NbSi2 in P6_222, No. 180, Nb randomly substituted for Si, concentration 5% on the silicon sublattice, 3.2 per 100 sites overall by GGA-PBEsol => typical nearest-neighbor distance d(Nb–Nb) 3.16 Å, typical nearest-neighbor distance from Nb to Si 2.61 Å, typical nearest-neighbor distance d(Si–Si) 2.57 Å